First-principles data

## trigonal ZnCd3As8 (P-3m1, #164)
r²SCAN+rVV10 results
remark: doubtful: it includes the strain energy of another functional's geometry
enthalpy of mixing ΔH_mix from the P-3m1 end members CdAs2 and ZnAs2: 11.01 meV per atom